{"compound": "AcCuOTe", "space_group": "P4/nmm", "method": "r2SCAN", "average ε∞": 7.394, "isotropically averaged refractive index n(λ → ∞)": 2.719}
{"compound": "SmIrPt", "space_group": "Imma", "method": "r2SCAN", "atomic volume [A^3/atom]": 18.8}